Simulation summary

| crystal | symmetry | case | theory | result |
|---|---|---|---|---|
| tetragonal YbIrIn₅ | P4/mmm | - | r2SCAN | enthalpy of formation -0.5 eV per atom |
| tetragonal Pb₂HgSeTe₂ | I4/mmm | - | r2SCAN | enthalpy of formation -0.4 eV per atom |
| C4H3N3 | Pc | at 6 GPa | rVV10 | minimum optical phonon frequency ω_min at the Γ point (imaginary modes negative) 85.77 1/cm |
| trigonal Ba₂CaO₃ | P3̄m1 | - | SevenNet-0+D3(BJ) (machine-learned potential) | V/N 19 Å³ per atom |